{"compound": "amorphous In-Ga-Zn-O (In:Ga:Zn = 4:2:3)", "system": "Zn atom (bonded to 4 O; 3.84 Å from the defect) at an O vacancy holding one H (charge -1; as H on metal; the missing O was bonded to 1 In, 1 Ga and 1 Zn; nearest metals Ga at 1.8 Å, Zn at 2.5 Å, In at 2.6 Å, Zn at 3.0 Å and In at 3.5 Å)", "method": "LAK on r2SCAN geometries", "remark": "such values missed their lab check; a learned potential made the glass; it may ionize in a larger cell; metals trap two of the electrons, and in HSE06 such forms are almost never as stable as charge +1", "C_Q (e²qQ/h) of ⁶⁷Zn [MHz]": 20.7}
{"compound": "amorphous In-Ga-Zn-O (In:Ga:Zn = 2:1:3)", "system": "Zn atom (bonded to 4 O at 1.89 to 2.03 Å), defect-free, melt-quenched sample 5", "method": "HSE06 on r2SCAN geometries", "remark": "such values missed their lab check; a learned potential made the glass", "C_Q (e²qQ/h) of ⁶⁷Zn [MHz]": -25.5}
{"compound": "amorphous gallium-zinc oxide (1:1 Ga:Zn)", "system": "Zn atom (bonded to 4 O at 1.94 to 2.05 Å), defect-free, melt-quenched sample 7", "method": "HSE06 on r2SCAN geometries", "remark": "such values missed their lab check; a learned potential made the glass", "C_Q (e²qQ/h) of ⁶⁷Zn [MHz]": 23.1}
{"compound": "amorphous gallium-zinc oxide (1:5 Ga:Zn)", "system": "Zn atom (bonded to 4 O at 1.95 to 1.99 Å) (the higher in coupling of 2 such), defect-free, melt-quenched sample 7", "method": "DFT (r2SCAN)", "remark": "such values missed their lab check; a learned potential made the glass", "C_Q (e²qQ/h) of ⁶⁷Zn [MHz]": 14.0, "η_Q": 0.27}
{"compound": "amorphous In-Ga-Zn-O (In:Ga:Zn = 1:3:6)", "system": "Zn atom (bonded to 3 O; to 4 O without the defect; 1.88 Å from the defect) at an O vacancy (charge 0; the missing O was bonded to 4 Zn; nearest metals Zn at 1.6 Å, Zn at 1.8 Å, Zn at 1.9 Å, Zn at 2.6 Å and Ga at 3.5 Å)", "method": "LAK on r2SCAN geometries", "remark": "such values missed their lab check; a learned potential made the glass", "C_Q (e²qQ/h) of ⁶⁷Zn [MHz]": -12.9}
{"compound": "amorphous indium-zinc oxide (1:5 In:Zn)", "system": "Zn atom (with a share of the trapped electrons; neighbours O at 1.96, 2.03 and 2.24 Å; nearest metal Zn at 2.52 Å; 1.94 Å from the defect) at an O vacancy holding one H (charge -1; as H on metal; the missing O was bonded to 1 In and 3 Zn; nearest metals Zn at 1.7 Å, Zn at 1.9 Å, In at 2.1 Å, Zn at 2.6 Å and Zn at 2.9 Å)", "method": "LAK on r2SCAN geometries", "remark": "such values missed their lab check; a learned potential made the glass; it may ionize in a larger cell; metals trap two of the electrons, and in HSE06 such forms are almost never as stable as charge +1", "C_Q (e²qQ/h) of ⁶⁷Zn [MHz]": 19.2, "η_Q": 0.63}
{"compound": "amorphous In-Ga-Zn oxide (In:Ga:Zn = 1:2:1)", "system": "Zn atom (bonded to 4 O; 3.44 Å from the defect) (the higher in coupling of 2 such) at interstitial H (charge -1; as H on metal; nearest metals Ga at 1.6 Å, In at 2.1 Å, Zn at 2.9 Å, Zn at 3.4 Å and Zn at 3.4 Å)", "method": "HSE06 on r2SCAN geometries", "remark": "such values missed their lab check; a learned potential made the glass; usually not the lowest form at this charge; includes a lasting rearrangement of the glass", "C_Q (e²qQ/h) of ⁶⁷Zn [MHz]": 21.4}
{"compound": "amorphous InGaZnO4 (cooled at 3 K/ps)", "system": "Zn atom (with a share of the trapped electrons; neighbours O at 1.98, 2.06 and 2.13 Å; nearest metal Ga at 2.44 Å; 1.72 Å from the defect) at an O vacancy holding one H (charge -1; as H on metal; the missing O was bonded to 2 Ga and 2 Zn; nearest metals Ga at 1.6 Å, Zn at 1.7 Å, Zn at 2.0 Å, Ga at 2.5 Å and Zn at 3.4 Å)", "method": "DFT (r2SCAN)", "remark": "such values missed their lab check; a learned potential made the glass; it may ionize in a larger cell; metals trap two of the electrons, and in HSE06 such forms are almost never as stable as charge +1", "C_Q (e²qQ/h) of ⁶⁷Zn [MHz]": 19.9, "η_Q": 0.09}
{"compound": "amorphous In-Ga-Zn-O (In:Ga:Zn = 1:1:2)", "system": "Zn atom (bonded to 4 O; 3.40 Å from the defect) at an O vacancy with one H 2.1 Å away (charge -1; as H on metal; the missing O was bonded to 1 Ga and 3 Zn; the metals nearest to the vacant site are Ga at 1.5 Å, Zn at 1.7 Å, Zn at 1.8 Å, Zn at 2.0 Å and Zn at 3.3 Å)", "method": "HSE06 on r2SCAN geometries", "remark": "such values missed their lab check; a learned potential made the glass; it may ionize in a larger cell; metals trap two of the electrons, and in HSE06 such forms are almost never as stable as charge +1", "C_Q (e²qQ/h) of ⁶⁷Zn [MHz]": -31.0}
{"compound": "amorphous indium-zinc oxide (1:1 In:Zn)", "system": "Zn atom (bonded to 4 O; 2.66 Å from the defect) at interstitial H (charge -1; as a hydroxyl; nearest metals Zn at 2.5 Å, Zn at 2.6 Å, Zn at 2.7 Å, In at 2.9 Å and Zn at 3.2 Å)", "method": "HSE06 on r2SCAN geometries", "remark": "such values missed their lab check; a learned potential made the glass; it may ionize in a larger cell; metals trap two of the electrons, and in HSE06 such forms are almost never as stable as charge +1; the sign means little, as η is near 1", "C_Q (e²qQ/h) of ⁶⁷Zn [MHz]": 14.9}
{"compound": "amorphous In-Ga-Zn oxide (In:Ga:Zn = 3:1:2)", "system": "Zn atom (bonded to 4 O; 2.45 Å from the defect) at interstitial H (charge +1; as a hydroxyl; nearest metals Zn at 2.4 Å, Zn at 2.5 Å, Zn at 2.7 Å, Zn at 2.8 Å and Ga at 3.1 Å)", "method": "DFT (r2SCAN)", "remark": "such values missed their lab check; a learned potential made the glass", "C_Q (e²qQ/h) of ⁶⁷Zn [MHz]": 23.8, "η_Q": 0.64}
{"compound": "amorphous gallium-zinc oxide (5:1 Ga:Zn)", "system": "Zn atom (with a share of the trapped electrons; neighbours O at 2.02, 2.02 and 2.03 Å; nearest metal Ga at 2.43 Å; 2.66 Å from the defect) at interstitial H (charge -1; as a hydroxyl; nearest metals Ga at 2.3 Å, Ga at 2.4 Å, Ga at 2.6 Å, Zn at 2.7 Å and Ga at 3.1 Å)", "method": "LAK on r2SCAN geometries", "remark": "such values missed their lab check; a learned potential made the glass; metals trap two of the electrons", "C_Q (e²qQ/h) of ⁶⁷Zn [MHz]": -21.6, "η_Q": 0.19}
{"compound": "amorphous indium-zinc oxide (2:1 In:Zn)", "system": "Zn atom (bonded to 4 O; 2.97 Å from the defect) at an O vacancy holding two H (charge 0; as two H on metals; the missing O was bonded to 1 In and 2 Zn; nearest metals Zn at 2.0 Å, In at 2.1 Å, Zn at 2.3 Å, In at 3.4 Å and In at 3.4 Å)", "method": "HSE06 on r2SCAN geometries", "remark": "such values missed their lab check; a learned potential made the glass", "C_Q (e²qQ/h) of ⁶⁷Zn [MHz]": 22.1}
{"compound": "amorphous In-Ga-Zn-O (In:Ga:Zn = 2:1:2)", "system": "Zn atom (bonded to 4 O; 3.75 Å from the defect) at an O vacancy holding one H (charge -1; as H on metal; the missing O was bonded to 3 In and 1 Zn; nearest metals In at 1.8 Å, In at 2.2 Å, Zn at 2.2 Å, In at 2.3 Å and Zn at 3.7 Å)", "method": "LAK on r2SCAN geometries", "remark": "such values missed their lab check; a learned potential made the glass; it may ionize in a larger cell; metals trap two of the electrons, and in HSE06 such forms are almost never as stable as charge +1", "C_Q (e²qQ/h) of ⁶⁷Zn [MHz]": -21.7}
{"compound": "amorphous In-Ga-Zn-O (In:Ga:Zn = 1:4:1)", "system": "Zn atom (bonded to 4 O; 3.91 Å from the defect) at an O vacancy holding one H (charge -1; as H on metal; the missing O was bonded to 2 Ga and 1 Zn; nearest metals Ga at 1.5 Å, Ga at 1.5 Å, Zn at 2.1 Å, Zn at 3.5 Å and Zn at 3.6 Å)", "method": "DFT (r2SCAN)", "remark": "such values missed their lab check; a learned potential made the glass; metals trap two of the electrons, and in HSE06 such forms are almost never as stable as charge +1; the sign means little, as η is near 1", "C_Q (e²qQ/h) of ⁶⁷Zn [MHz]": -13.6, "η_Q": 0.97}
{"compound": "amorphous In-Ga-Zn-O (In:Ga:Zn = 4:1:1)", "system": "Zn atom (neighbours O at 1.89, 2.00, 2.02 and 2.06 Å; nearest metal In at 2.98 Å; 3.1 Å from the defect) at an O vacancy (charge +2; the missing O was bonded to 2 In and 1 Ga; nearest metals In at 2.0 Å, Ga at 2.1 Å, In at 2.7 Å, Zn at 3.1 Å and Ga at 3.1 Å)", "method": "DFT (r2SCAN)", "remark": "such values missed their lab check; a learned potential made the glass", "C_Q (e²qQ/h) of ⁶⁷Zn [MHz]": 30.8, "η_Q": 0.30}
{"compound": "amorphous gallium-zinc oxide (1:2 Ga:Zn)", "system": "Zn atom (bonded to 5 O; 3.92 Å from the defect) at an O vacancy holding one H (charge +1; as H on metal; the missing O was bonded to 1 Ga and 2 Zn; nearest metals Ga at 1.7 Å, Zn at 2.0 Å, Zn at 2.1 Å, Ga at 3.0 Å and Zn at 3.4 Å)", "method": "LAK on r2SCAN geometries", "remark": "such values missed their lab check; a learned potential made the glass", "C_Q (e²qQ/h) of ⁶⁷Zn [MHz]": 26.8}
{"compound": "amorphous indium-zinc oxide (1:3 In:Zn)", "system": "Zn atom (bonded to 4 O; 2.13 Å from the defect) at an O vacancy with one H 2.5 Å away (charge -1; as H on metal; the missing O was bonded to 1 In and 3 Zn; the metals nearest to the vacant site are Zn at 1.5 Å, Zn at 1.7 Å, In at 2.1 Å, Zn at 2.1 Å and Zn at 3.1 Å)", "method": "DFT (r2SCAN)", "remark": "such values missed their lab check; a learned potential made the glass; it may ionize in a larger cell; metals trap two of the electrons, and in HSE06 such forms are almost never as stable as charge +1", "C_Q (e²qQ/h) of ⁶⁷Zn [MHz]": 20.7, "η_Q": 0.50}
{"compound": "amorphous indium-zinc oxide (1:2 In:Zn)", "system": "Zn atom (bonded to 4 O at 1.91 to 2.03 Å), defect-free, melt-quenched sample 5", "method": "DFT (r2SCAN)", "remark": "such values missed their lab check; a learned potential made the glass", "C_Q (e²qQ/h) of ⁶⁷Zn [MHz]": -18.6, "η_Q": 0.56}
{"compound": "amorphous In-Ga-Zn-O (In:Ga:Zn = 5:1:6)", "system": "Zn atom (bonded to 4 O; 3.71 Å from the defect) at two interstitial H from a split H2 (charge 0; as one H on metal and a hydroxyl; the metals nearest to either H are Zn at 1.7 Å, Zn at 1.8 Å, In at 2.7 Å, Zn at 2.7 Å and Zn at 2.7 Å)", "method": "DFT (r2SCAN)", "remark": "such values missed their lab check; a learned potential made the glass", "C_Q (e²qQ/h) of ⁶⁷Zn [MHz]": 42.4, "η_Q": 0.88}
{"compound": "amorphous gallium-zinc oxide (2:1 Ga:Zn)", "system": "Zn atom (bonded to 4 O; 3.44 Å from the defect) at an O vacancy holding one H (charge -1; as H on metal; the missing O was bonded to 3 Ga; nearest metals Ga at 1.5 Å, Ga at 2.0 Å, Zn at 2.7 Å, Ga at 2.8 Å and Zn at 3.4 Å)", "method": "HSE06 on r2SCAN geometries", "remark": "such values missed their lab check; a learned potential made the glass; metals trap two of the electrons", "C_Q (e²qQ/h) of ⁶⁷Zn [MHz]": -30.2}
{"compound": "amorphous In-Ga-Zn-O (In:Ga:Zn = 1:1:4)", "system": "Zn atom (bonded to 4 O and 1 H; to 4 O without the defect; 2.22 Å from the defect) at interstitial H (charge -1; as H on metal; nearest metals Zn at 1.8 Å, Ga at 1.8 Å, Zn at 2.2 Å, Zn at 2.5 Å and Zn at 2.7 Å)", "method": "LAK on r2SCAN geometries", "remark": "such values missed their lab check; a learned potential made the glass; usually not the lowest form at this charge", "C_Q (e²qQ/h) of ⁶⁷Zn [MHz]": -11.0}
{"compound": "amorphous In-Ga-Zn-O (In:Ga:Zn = 2:3:1)", "system": "Zn atom (bonded to 4 O; 3.71 Å from the defect) at an O vacancy (charge +2; the missing O was bonded to 2 Ga and 1 Zn; nearest metals Ga at 1.7 Å, Ga at 2.3 Å, Zn at 2.5 Å, Ga at 3.4 Å and Zn at 3.7 Å)", "method": "HSE06 on r2SCAN geometries", "remark": "such values missed their lab check; a learned potential made the glass; includes a lasting rearrangement of the glass", "C_Q (e²qQ/h) of ⁶⁷Zn [MHz]": 33.6}
{"compound": "amorphous In-Ga-Zn-O (In:Ga:Zn = 3:2:1)", "system": "Zn atom (bonded to 4 O; to 5 O without the defect; 2.37 Å from the defect) at interstitial H (charge -1; as a hydroxyl; nearest metals Zn at 2.4 Å, Ga at 2.4 Å, Ga at 2.5 Å, Ga at 2.7 Å and In at 2.9 Å)", "method": "LAK on r2SCAN geometries", "remark": "such values missed their lab check; a learned potential made the glass; metals trap two of the electrons, and in HSE06 such forms are almost never as stable as charge +1; includes a lasting rearrangement of the glass", "C_Q (e²qQ/h) of ⁶⁷Zn [MHz]": -25.2}